First-principles data

| Compound | Case | Method | ²⁷Al nuclear quadrupole coupling constant (NQCC) [MHz] | η_EFG | net unpaired spin inside the atomic Voronoi polyhedron [electrons] |
|---|---|---|---|---|---|
| sapphire (Al₂O₃) | Fe interstitial (Feᵢ), charge +3, spin 1/2, about Ci symmetry, nucleus: Al with 6 O at 1.80 to 1.97 Å and 1 Fe at 2.27 Å, 2.27 Å from the atom with the most spin, mean of 2 alike | DFT-HSE06 | -1.57 | 0.06 | -0.001 |